Calculations on RuCp2 adsorbed on amorphous SiO2 with 4.1 OH per nm² (molecularly adsorbed at 0.69 per nm²) with r2SCAN+rVV10 (remark: one small patch, and a learned potential made the glass; the surface is metastable, as it has a lower form) yield a shortest adsorbate-surface Ru(ads)···H(surf) contact (non-bonded) of 2.58 angstrom and a largest Δr(Ru–C) upon adsorption of 0.018 angstrom.